First-principles data

Formula; Symmetry; Theory; Theoretical Eg^dir [eV]
Li3AgTe2; Cmcm; HSE; 2.52
CsCaP; P63/mmc; HSE; 1.07